Simulation summary

C$_{22}$H$_{40}$N$_{14}$S$_4$ in P-1, triclinic
functional: r2SCAN+rVV10 shifted to the HSE06 gap
principal refractive index at 589 nm (24° from a): 1.71
index of refraction at 29° to the b-axis for a wavelength of 589 nm: 1.80
refractive index at 589 nm for light polarized nearly perpendicular to the ab plane: 1.85

SrMg$_2$V$_2$O$_8$ in I4$_1$cd, tetragonal
functional: r2SCAN shifted to the HSE06 gap
n$_o$(589 nm): 2.02
refractive index for 589 nm light polarised parallel to the c-axis: 1.98

AgCdCl$_6$ in P-1, triclinic
functional: r2SCAN+rVV10 shifted to the HSE06 gap
refractive index (589 nm, 12° from c): 0.96
principal refractive index at 589 nm (48° from a): 1.80
principal refractive index at 589 nm (43° from a): 1.84

Tl$_2$YScS$_4$ in P2/m, monoclinic
functional: r2SCAN+rVV10 shifted to the HSE06 gap
refractive index for 589 nm light polarised parallel to the a-axis: 2.82
refractive index n$_b$ at 589 nm: 2.83
index of refraction at 589 nm for light polarized perpendicular to the ab-plane: 2.97

sodium palladium bromide NaPdBr4 in P21/c, No. 14
functional: r2SCAN+rVV10 shifted to the HSE06 gap
index of refraction at 48° to the b-axis for a wavelength of 589 nm: 2.93
principal refractive index at 589 nm (44° from a): 3.07
refractive index (589 nm, 43° from c): 3.12

C$_4$H$_2$N$_5$NaO in P2$_1$/c, monoclinic
functional: r2SCAN+rVV10 shifted to the HSE06 gap
refractive index at 589 nm nearly parallel to a*: 1.49
refractive index n$_b$ at 589 nm: 1.80
refractive index (589 nm, 10° from c): 1.86

C$_2$H$_{12}$Br$_4$HgN$_2$O in P2$_1$/m, monoclinic
functional: r2SCAN+rVV10 shifted to the HSE06 gap
refractive index (589 nm, 22° from c): 1.85
principal refractive index at 589 nm (38° from a): 1.87
refractive index n$_b$ at 589 nm: 1.94

RbScSiSe4 in P21/m
functional: r2SCAN+rVV10 shifted to the HSE06 gap
refractive index (589 nm, 29° from c): 2.44
refractive index n$_b$ at 589 nm: 2.57
principal refractive index at 589 nm (10° from a): 2.65

Rb$_5$AgO$_2$S in P4/mmm, tetragonal
functional: r2SCAN+rVV10 shifted to the HSE06 gap
n$_o$(589 nm): 1.81
refractive index for 589 nm light polarised parallel to the c-axis: 1.89

Cs$_6$TiS$_4$ in P6$_3$mc, hexagonal
functional: r2SCAN+rVV10 shifted to the HSE06 gap
n$_o$(589 nm): 1.71
refractive index for 589 nm light polarised parallel to the c-axis: 2.10

creedite (Ca$_3$Al$_2$(SO$_4$)(OH)$_2$F$_8$·2H$_2$O)
functional: r2SCAN shifted to the HSE06 gap
principal refractive index at 589 nm (35° from a): 1.49
refractive index n$_b$ at 589 nm: 1.50
refractive index (589 nm, 31° from c): 1.50
measured: refractive index 1.463 (creedite, single crystal, at 589 nm, least principal value)

C$_{14}$H$_9$Cl$_2$N in P-1, triclinic
functional: r2SCAN+rVV10 shifted to the HSE06 gap
index of refraction at 32° to the b-axis for a wavelength of 589 nm: 1.61
principal refractive index at 589 nm (19° from a): 2.07
refractive index (589 nm, 27° from c): 2.39